Simulation summary

* CoNiO7V2 in Cc, no. 9: r2SCAN+U maximum on-site magnetic moment 2.53 μB, saturation magnetization 0.00 T, E(lowest non-FM order) − E(FM) -3 meV per magnetic atom
* LuMoO3 in P-1: r2SCAN meta-GGA mean atomic volume 12.3 Å^3/atom